First-principles data

Compound & Case & Theory & Remark & Result \\
\hline
bare Mo(110) & MoO2Cl2 adsorbed on a full inhibitor layer of iodoethane (bound by EtI → C2H5* + I*; 2.6 per nm²), less one molecule per cell,, 1.54 nm² cell, gas at 10 Pa & transition-state theory on optB88-vdW//r2SCAN+rVV10 & not checked against measurements; its electronic state is in doubt; with estimated vibrations & log10 of the equilibrium fractional coverage by the intact molecule, ignoring reactions (400 °C) 0.0 \\
clean (0001) facet of Ru & bis(cyclopentadienyl)cobalt adsorbed on a full inhibitor layer of aniline (bound by aniline → C6H6N* + ½ H2; 1.9 per nm²), less one molecule per cell,, supercell area of 1.57 nm² & transition-state theory on optB88-vdW//r2SCAN+rVV10 & not checked against measurements; with estimated vibrations & Arrhenius activation energy of molecular desorption (250 °C) 1.29 eV; log10 of the rate constant of molecular desorption in s⁻¹ (150 °C) 2.5; log10 of the rate constant of molecular desorption in s⁻¹ (250 °C) 5.4; log10 of the rate constant of molecular desorption in s⁻¹ (350 °C) 7.4 \\
clean TiN(100) & Mo(CO)6 adsorbed on a full inhibitor layer of trichloro(propyl)silane (bound by Si(nPr)Cl3 → SiC3H7Cl2* + Cl*; 1.7 per nm²), less one molecule per cell,, supercell area of 1.78 nm² & optB88-vdW//r2SCAN+rVV10 & not checked against measurements; its electronic state is in doubt & molecular adsorption energy (negative if bound) -1.34 eV \\
OH-terminated amorphous HfO$_{2}$ (6.7 OH nm⁻²) & reaction O-H* + ZrCl4 → O-ZrCl3* + HCl at a full inhibitor layer of (dimethylamino)trimethylsilane (bound by SiMe3(NMe2) + H* → SiC3H9* + C2H7N; 2.5 per nm²), lateral cell area 1.19 nm², under 10 Pa of gas & transition-state theory on ωB97M-V//r2SCAN+rVV10 & not checked against measurements; one patch of a glass that a learned potential made; with estimated vibrations & Arrhenius activation energy of the reaction from the adsorbed state (250 °C) 1.01 eV; log10 of the rate constant of the reaction from the adsorbed state in s⁻¹ (250 °C) 3.4; log10 of the reverse rate constant in s⁻¹ (250 °C) 9.8; log10 of the reaction probability per collision (250 °C) -0.9 \\
hydroxylated (0001) surface of wurtzite ZnO with 5.6 bridging OH groups per nm² & tetrakis(dimethylamido)hafnium adsorbed on a full inhibitor layer of (dimethylamino)trimethylsilane (bound by SiMe3(NMe2) + H* → SiC3H9* + C2H7N; 2.8 per nm²), lateral cell area 1.44 nm², under 10 Pa of gas & transition-state theory on HSE06-D3(BJ)//r2SCAN+rVV10 & not checked against measurements; the polar slab has an unscreened field; with estimated vibrations & log10 of the equilibrium fractional coverage by the intact molecule, ignoring reactions (250 °C) -10.2 \\
clean (111) facet of Cu & reaction [C6H6N]* + Hf(MeCp)2Me2 → Me* + [C6H6N]Hf(MeCp)2Me (Hf(MeCp)2Me2 = dimethylbis(methylcyclopentadienyl)hafnium) at a full inhibitor layer of aniline (bound by aniline → C6H6N* + ½ H2; 5.4 per nm²), supercell area of 1.48 nm² & rev-vdW-DF2//r2SCAN+rVV10 & not checked against measurements; a surface atom is drawn up, over an unknown barrier & reaction energy (from the separated reactants to the adsorbed products) 0.64 eV \\
methylated amorphous SiO2 (a model of SiOCH), with 2.8 Si-CH3 and 1.4 OH per nm², carrying the product of O-H* + Mo(MeCp)(CO)2(NO) → O-Mo(CO)2(NO)* + MeCpH & reaction Mo(CO)2(NO)* + H2 → Mo(CO)(NO)(H2)* + CO, 1.45 nm² cell & rev-vdW-DF2//r2SCAN+rVV10 & not checked against measurements; one patch of a glass that a learned potential made; the slab may have a lower form & reaction energy (from the separated reactants to the adsorbed products) 1.30 eV; reaction energy (from the separated reactants to the separated products) 1.38 eV; desorption energy of the gaseous product 0.08 eV \\
wurtzite CoO(0001) with 5.7 bridging OH per nm² (a model of cobalt's native oxide), carrying the product of Ru(tmm)(CO)3 → C7H5O3Ru* + H* (by C-H scission, and then H2O leaves to the gas, taking the surface's OH with it) & reaction Ru(CO)3(C4H5)* + H2 → Ru(CO)2(C4H5)(H2)* + CO, supercell area of 1.40 nm² & r2SCAN+rVV10 & not checked against measurements; a lower path may exist; the precursor's own reaction is doubtful & activation barrier (from the adsorbed state) 1.87 eV; transition-state energy (relative to the separated reactants) 1.58 eV \\